Calculated properties

## Ru3Ir (P-6m2)
r2SCAN meta-GGA results
basal-plane ρλ: 5.095 10⁻¹⁶ Ω m²
ρ0 × λ (∥ c): 5.807 10⁻¹⁶ Ω m²
relative energy E_rel (reference: P63/mmc structure): 25.39 meV atom⁻¹

## PdTaTi2 (P4/mmm)
r2SCAN meta-GGA results
basal-plane ρλ: 6.929 10⁻¹⁶ Ω m²
ρ0 × λ (∥ c): 15.74 10⁻¹⁶ Ω m²

## Hf2CSn (R3m)
r2SCAN meta-GGA results
basal-plane ρλ: 11.29 10⁻¹⁶ Ω m²
ρ0 × λ (∥ c): 37.67 10⁻¹⁶ Ω m²

## AgPt2 (I4/mmm)
GGA-PBEsol results
basal-plane ρλ: 5.572 10⁻¹⁶ Ω m²
ρ0 × λ (∥ c): 9.315 10⁻¹⁶ Ω m²

## SnAg4Sb (P4mm)
r2SCAN meta-GGA results
basal-plane ρλ: 12.08 10⁻¹⁶ Ω m²
ρ0 × λ (∥ c): 20.85 10⁻¹⁶ Ω m²
isotropic Poisson ratio (VRH): 0.404
polycrystalline longitudinal sound velocity: 3.324 km/s
vt (polycrystal): 1.337 km/s
Debye temperature ΘD from the average sound velocity: 163.9 K

## TiZrHfN2 (R3m)
GGA-PBEsol results
basal-plane ρλ: 25.80 10⁻¹⁶ Ω m²
ρ0 × λ (∥ c): 14.41 10⁻¹⁶ Ω m²
isotropic Poisson ratio (VRH): 0.259
polycrystalline longitudinal sound velocity: 6.465 km/s
vt (polycrystal): 3.685 km/s
Debye temperature ΘD from the average sound velocity: 519.2 K

## InAg (P63/mmc)
GGA-PBEsol results
basal-plane ρλ: 8.500 10⁻¹⁶ Ω m²
ρ0 × λ (∥ c): 9.657 10⁻¹⁶ Ω m²

## strontium digallide (SrGa2) (P6/mmm)
GGA-PBEsol results
basal-plane ρλ: 16.19 10⁻¹⁶ Ω m²
ρ0 × λ (∥ c): 32.84 10⁻¹⁶ Ω m²